Task: estimate the HSE result for Sr4Au2AsP [P2/m].
Answer: density 5.386 g/cm³, mean distance to the nearest neighbour 3.118 Å, lattice constant a 7.719 Å, lattice constant b 4.568 Å, lattice constant c 7.913 Å and β of the conventional cell 110.0 °

Q: What does GGA-PBEsol give for O1 Sb1 Te1 [I4/mmm]?
A: The energy of formation is -0.59 eV per atom.

Q: What does vdW-DF-cx give for Au3 Ir1 [Pm-3m] (remark: without LO-TO splitting)?
A: The top optical phonon is 182 cm⁻¹.

Q: What does r²SCAN give for yttrium oxyorthogermanate [Cmc2_1]?
A: The energy of formation is -3.09 eV per atom.

Task: estimate the PET-MAD-S 1.6 (machine-learned potential) result for Be1 Cd1 P4 Si2 [I-4].
Answer: volume 19.0 Å³ per atom

Task: estimate the MS2 result for W2IrPt [P4/mmm] (remark: doubtful: it includes the strain energy of another functional's geometry).
Answer: energy of formation -0.26 eV per atom

Task: estimate the GGA-PBEsol result for C2 Si1 Zr1 [P3m1] (remark: doubtful).
Answer: mean electronic relative permittivity 14.85 and long-wavelength refractive index (mean over directions) 3.853

Q: What does GGA-PBEsol give for Ag1 Al2 Ti1 [P4mm]?
A: The density of states within about 0.2 eV of the Fermi level is 0.522 states/eV per atom, the mean Fermi velocity is 3.931 10⁵ m/s, the shear modulus (Hill average) is 34.78 GPa, the Young's modulus (Hill average) is 94.19 GPa, the elastic constant C11 is 156.5 GPa and the elastic constant C12 is 74.95 GPa.